a-In-Ga-Zn-O (In:Ga:Zn = 5:1:6) containing an H_i defect, site-averaged, EF at the CBM, relative to ½H2
functional: HSE06 (relaxed in HSE06)
remark: a learned potential made the glass; not checked against measurements
formation energy (charge +1): -0.89 eV
formation energy (charge -1, counting only the hydride at -1): 1.17 eV

hydrogen at an interstitial site near the junction of orthorhombic-phase Hf0.5Zr0.5O2(100) and amorphous SiO2, 1.4 Å into the amorphous SiO2 from interface 2, bonded to 1 O at charge +1, bonded to 1 Hf + 1 Zr at charge -1, Fermi level at the VBM of orthorhombic Hf0.5Zr0.5O2, against H2 molecules
functional: DFT-r2SCAN
remark: one site in one model; its depth differs with its charge; not checked against measurements
formation energy (charge -1): 4.49 eV

CH2CH on N/Ti-terminated TiN(100)
functional: RPBE//rev-vdW-DF2
remark: the same calculation in rev-vdW-DF2 missed its lab check
formation energy (against CH4(g) and H2(g)): 3.13 eV

Si(CH3)(OCH(CH2N(CH3)2)(CH3)) adsorbed on Ni(111)
functional: r2SCAN+rVV10//rev-vdW-DF2
remark: the same calculation in rev-vdW-DF2 missed its lab check
formation energy (against CH4(g), SiH4(g), H2O(g), NH3(g) and H2(g)): 2.21 eV

Mo(NH2)Cp adsorbed on Mo/N-terminated β-Mo2N(001)
functional: RPBE//rev-vdW-DF2
remark: the same calculation in rev-vdW-DF2 missed its lab check
formation energy (against Mo(s), CH4(g), NH3(g) and H2(g)): 5.74 eV

atomic Si adsorbed on Co/Si-terminated CoSi(100) precovered with 7.7 O per nm², 1.17 nm² cell
functional: rev-vdW-DF2
remark: this method missed its lab check on clean surfaces; the layer rearranges into a lower form than its reference; the layer has a lower arrangement that the search missed
formation energy (against SiH4(g) and H2(g)): -0.22 eV
change in adsorption energy from the clean surface (positive if weaker): 0.08 eV

O interstitial in amorphous In-Ga-O (In:Ga = 2:1), relative to (1/2)O2 with EF at the CB minimum, site whose relaxed q = 0 state is a peroxy group, bonds in Å: first O to Ga 1.86 and In 2.17, second O to In 2.22 and 2.52
functional: DFT-HSE06
remark: a learned potential made the glass; not checked against measurements, and a related check on crystals missed; one site in one model; includes a lasting rearrangement of the glass
formation energy (charge -2): -0.99 eV

adsorbed BHOC(CF3)(CHC(CF3)(O)) on Cu(111)
functional: RPBE//rev-vdW-DF2
remark: the same calculation in rev-vdW-DF2 missed its lab check
formation energy (against BH3(g), H2O(g), CH4(g), HF(g) and H2(g)): 12.00 eV

RuI2/RuSi(110) (CsCl-type, Ru/Si-terminated)
functional: r2SCAN+rVV10//rev-vdW-DF2
remark: the same calculation in rev-vdW-DF2 missed its lab check
formation energy (against Ru(s), HI(g) and H2(g)): -2.50 eV

one N atom replacing one O atom in amorphous In-Ga-Zn oxide (In:Ga:Zn atomic ratio 2:1:3), site: O, original neighbors: In 2.10 Å, In 2.10 Å, Zn 2.17 Å, In 2.26 Å, Fermi level: CBM, reference states: ½N2 and ½O2
functional: DFT-r2SCAN
remark: a learned potential made the glass; not checked against measurements, and a related check on crystals missed; one site in one model
formation energy (charge +1): 5.22 eV
formation energy (charge -1): 4.55 eV

O interstitial in amorphous In-Ga-O (In:Ga = 1:1), at a site where it rests at charge 0 as a peroxide ion, with O bonded to In at 2.24 Å, In at 2.39 Å, In at 2.63 Å, and O bonded to In at 2.13 Å, In at 2.17 Å, Ga at 2.34 Å, Fermi level at the conduction band minimum, against ½O2
functional: DFT-HSE06
remark: a learned potential made the glass; not checked against measurements, and a related check on crystals missed; one site in one model
formation energy (charge 0): 1.07 eV
formation energy (charge -2): -1.13 eV

F_O in amorphous In-Zn oxide (In:Zn = 1:3), O site, pre-defect bonds 1.99/2.02 Å to Zn and 2.13/2.30 Å to In, EF = EC, vs. ½F2 and ½O2
functional: DFT-r2SCAN
remark: a learned potential made the glass; not checked against measurements; one site in one model; in a larger cell the conduction band may take its electrons
formation energy (charge -1): 1.08 eV

SiIN(C(CH3)(NCH(CH3)2))(CH(CH3)2) adsorbed on Ni-terminated δ-Ni2Si(100) (axes b < a < c)
functional: r2SCAN+rVV10//rev-vdW-DF2
remark: the same calculation in rev-vdW-DF2 missed its lab check
formation energy (against CH4(g), NH3(g), SiH4(g), HI(g) and H2(g)): 3.45 eV

Ta(CH3OH)(CH3O)(NH2) adsorbed on the nitrogen-terminated (10-11) face of epsilon-phase TaN
functional: RPBE//rev-vdW-DF2
remark: the same calculation in rev-vdW-DF2 missed its lab check
formation energy (against Ta(s), CH4(g), H2O(g), NH3(g) and H2(g)): 0.03 eV

Ru(CH3CH(CH2)CH3)Cl3/RuAl(100) (Al-terminated)
functional: optB88-vdW//rev-vdW-DF2
remark: the same calculation in rev-vdW-DF2 missed its lab check
formation energy (against Ru(s), CH4(g), HCl(g) and H2(g)): -2.05 eV

Mo(OH)F4/Mo(110) adsorption system
functional: rev-vdW-DF2
remark: this method missed its lab check
formation energy (against Mo(s), HF(g), H2O(g) and H2(g)): -4.85 eV

CCCCC/Rh(211) adsorption system
functional: rev-vdW-DF2
remark: this method missed its lab check
formation energy (against CH4(g) and H2(g)): 7.49 eV

one Cl atom replacing one O atom in a-Ga2O3, site: O, original coordination: 3 Ga (1.83, 1.91, 1.92 Å), Fermi level: CBM, reference states: ½Cl2 and ½O2
functional: DD-PBE0
remark: a learned potential made the glass; not checked against measurements; one site in one model; the ion has left its site, so it's more like an interstitial near a neutral vacancy
formation energy (charge -1): 2.61 eV

N on O's site in amorphous In-Ga-Zn oxide (In:Ga:Zn = 5:1:3), at an O site originally bonded to Ga at 1.92 Å, Zn at 2.14 Å, In at 2.26 Å, In at 2.28 Å, Fermi level at the conduction band minimum, against ½N2 and ½O2
functional: DD-PBE0
remark: a learned potential made the glass; not checked against measurements, and a related check on crystals missed; a single hole may be bound too weakly; one site in one model
formation energy (charge 0): 4.89 eV

CH3CCHC adsorbate on a Ni/Si-terminated NiSi(010) slab (bulk axes b < a < c)
functional: r2SCAN+rVV10//rev-vdW-DF2
remark: the same calculation in rev-vdW-DF2 missed its lab check
formation energy (against CH4(g) and H2(g)): 3.82 eV

dmap adsorbed on Si-terminated NiSi2(111), dmap: 1-dimethylamino-2-propoxide
functional: r2SCAN+rVV10//rev-vdW-DF2
remark: the same calculation in rev-vdW-DF2 missed its lab check
formation energy (against CH4(g), H2O(g), NH3(g) and H2(g)): 2.97 eV

SiFI2 on the Si-terminated (110) surface of Mo3Si
functional: RPBE//rev-vdW-DF2
remark: the same calculation in rev-vdW-DF2 missed its lab check
formation energy (against HF(g), SiH4(g), HI(g) and H2(g)): -3.27 eV

CHOH–ScSi(010) adsorption system (scandium/silicon surface termination, Miller indices in the c < a < b setting)
functional: RPBE//rev-vdW-DF2
remark: the same calculation in rev-vdW-DF2 missed its lab check
formation energy (against CH4(g), H2O(g) and H2(g)): 2.32 eV

CCHCHCHCH ring adsorbed on Al/Co-terminated CoAl(110)
functional: r2SCAN+rVV10//rev-vdW-DF2
remark: the same calculation in rev-vdW-DF2 missed its lab check; the slab's lower magnetic state isn't used
formation energy (against CH4(g) and H2(g)): 6.30 eV

CH3C(O)2CHC(CH2)O/Ru(10-11) adsorption system
functional: RPBE//rev-vdW-DF2
remark: the same calculation in rev-vdW-DF2 missed its lab check
formation energy (against CH4(g), H2O(g) and H2(g)): 6.41 eV

one N atom replacing one O atom in a-InGaZnO4, O site, original bond lengths Ga–O 1.85 Å, Zn–O 2.05 Å, In–O 2.16 and 2.55 Å, EF at the CBM, referenced to ½N2 and ½O2
functional: HSE06 (relaxed in HSE06)
remark: a learned potential made the glass; not checked against measurements, and a related check on crystals missed; one site in one model
formation energy (charge +1): 5.55 eV
formation energy (charge 0): 4.66 eV
formation energy (charge -1): 3.80 eV

interstitial F in amorphous In-Ga-Zn oxide (In:Ga:Zn = 3:1:1), at a site where it rests at charge -1 as a fluoride ion, with F bonded to In at 2.20 Å, In at 2.26 Å, Fermi level at the conduction band minimum, against ½F2
functional: HISS
remark: a learned potential made the glass; not checked against measurements; one site in one model
formation energy (charge -1): -4.00 eV

O vacancy close to the SiO2/GaN interface for the two polar orientations of GaN, 3.6 Å deep in a-SiO2 on Ga-face GaN (0001), interface 1, 2 Si neighbours, Fermi level at the GaN valence-band maximum, chemical potential from the O2 molecule
functional: DFT-r2SCAN
remark: one site in one model; a nearby site is lower; a lower state of another sort isn't counted; not converged with the cell's size; not checked against measurements
formation energy (charge +2): 2.69 eV

SiHCl adsorbed on Si-terminated C54-TiSi2(111)
functional: rev-vdW-DF2
remark: this method missed its lab check; some starts fell apart, so it may be short-lived
formation energy (against SiH4(g), HCl(g) and H2(g)): -1.33 eV

interstitial-type O defect near the boundary of non-crystalline Al2O3 on non-crystalline InGaZnO4, 5.0 Å into the amorphous Al2O3 from interface 2, bonded to 2 Al + 1 O at charge 0, bonded to 3 Al at charge -2, Fermi level at the VBM of amorphous InGaZnO4, against O2 molecules
functional: DFT-HSE06
remark: one site in one model; not checked against measurements
formation energy (charge 0): 0.77 eV
formation energy (charge -2): 5.04 eV

cyclo[CCCHCHCH] adsorbed on Si-terminated CoSi2(111)
functional: optB88-vdW//rev-vdW-DF2
remark: the same calculation in rev-vdW-DF2 missed its lab check
formation energy (against CH4(g) and H2(g)): 6.08 eV

F interstitial in amorphous In-Ga-O (In:Ga = 1:2), mean over 3 sites with 2 Ga around the defect's anion, Fermi level at the conduction band minimum, against ½F2
functional: DFT-HSE06
remark: a learned potential made the glass; not checked against measurements
formation energy (charge -1): -3.04 eV